- GaSb with 40% AlSb, doped with 10^19.65 cm⁻³ Be, grown at 700 °C with anion share 0.5: r2SCAN log10 of the p-type carrier density in 1/cm³ 19.65, acceptor energy level 0.0177 eV, log₁₀ of the concentration of compensating charges in cm⁻³ 13.27, log₁₀(solubility/cm⁻³) 20.14, supersaturation Δμ -0.226 eV
- GaAl2RhO6 (R-3, No. 148): r2SCAN meta-GGA enthalpy of formation -2.4 eV atom⁻¹
- NdRhIn5 (P4/mmm, No. 123): DFT (PBEsol) (remark: 4f moments left out) total magnetic moment per atom 0.0 Bohr magnetons per atom
- Si: the Si(001) surface with 1 N, 2 O and 2 H added, structure 219e4c: PBEsol total energy change from the initial state -3.94 eV